Calculated properties

- AgAu₂GeSe₄ (I222): r2SCAN+rVV10 CIE 1976 lightness 63, CIELAB a* (+ red, − green) -6, CIELAB b* (+ yellow, − blue) -1, C* (CIELAB color) 6
- NaAg₂InF₆ (P2₁/c): r2SCAN Ag 4d orbital occupancy per atom 10, Ag 4d-band center vs. VBM (occupied states) -0.58 eV, In 5s orbital occupancy per atom 0.4, In 5s-band center vs. VBM (occupied states) -6.02 eV, In 5p orbital occupancy per atom 0.6, In 5p-band center vs. VBM (occupied states) -4.52 eV
- FeRuIrGa (F4̄3m): r2SCAN R at λ = 450 nm 61 %, R at λ = 550 nm 54 %, R at λ = 633 nm 55 %, R at λ = 650 nm 55 %
- Ca3Ag8Al (R3m): r2SCAN interband part of Im ε(ω) at a photon energy of 3 eV 5.2, interband part of Im ε(ω) at a photon energy of 5 eV 3.4
- Cs2CrUO6(IO3)2 (P21/c): r2SCAN U 5f orbital occupancy per atom 2.6, U 5f-band center vs. VBM (occupied states) -1.89 eV, I 5p orbital occupancy per atom 2.2, I 5p-band center vs. VBM (occupied states) -4.67 eV, O 2p orbital occupancy per atom 4.7, O 2p-band center vs. VBM (occupied states) -2.13 eV
- TlGeF₃ (P2₁/m): HSE06 calculated band gap E_g 4.0 eV
- cubic perovskite RbPbCl₃: r2SCAN+rVV10 shifted to the HSE06 gap long-wavelength index of refraction 1.90, ε_∞ 3.60, real part of the complex refractive index at 589 nm 2.01, absorption threshold for vertical transitions at α = 1 μm⁻¹ 2.67 eV, calculated absorption onset energy minus bandgap 0.02 eV, absorption threshold for vertical transitions at α = 10 μm⁻¹ 3.52 eV
- ZnAsF₅ (C2/c): r2SCAN CBM effective mass 4.30 m_0